Q: What does r2SCAN+rVV10 give for a self-localized hole in Ga4CdSb4Se [#160] (remark: no self-trapped carrier was found)?
A: The trapping energy is 0.00 eV.